K2SO3 (P-3m1): calculated and measured properties

Formation energy: calculated: r²SCAN+rVV10 -1.906 eV/atom; r2SCAN meta-GGA -1.863 eV/atom; OFR2 -1.751 eV/atom; SevenNet-0 (machine-learned potential) -1.764 eV/atom; r²SCAN+D3(BJ) -1.928 eV/atom; HSE06 hybrid DFT -1.755 eV/atom; DFT (PBEsol) -1.791 eV/atom | expt.: -266.9 kcal/mol, or -1.929 eV/atom (formation enthalpy, 298 K)
Lattice constant a: calculated: r2SCAN meta-GGA 5.941 Å; DFT (PBEsol) 5.936 Å | expt.: 5.915 Å
Lattice constant c: calculated: r2SCAN meta-GGA 6.956 Å; DFT (PBEsol) 6.959 Å | expt.: 6.968 Å